Simulation summary

GGA-PBEsol gives a (1 0 0) slab of Ni4Cr (I4/m, No. 87) (8.3 Å thick film) (remark: doubtful) an electron work function of 4.85 eV.